DFT results

Crystal, Case, Theory, Remark, Transition-state Bader charge of the reacting Si atom [e], Transition-state Bader charge of the reacting F atom [e], Transition-state Bader charge of the reacting Al atom [e], Transition-state Bader charge of the reacting H atom [e]
F-covered amorphous SiO2 (4.1 F atoms/nm²), "ligand transfer F* + AlH(CH3)2 → H* + AlF(CH3)2, which hands H to a top Si atom (originally bonded to 3 O and 1 F), simulation cell with a 1.45 nm² cross-section parallel to the surface", r2SCAN+rVV10, "one patch of a glass that a learned potential made; the surface is metastable, as it has a lower form", 3.31, -0.91, 2.40, -0.77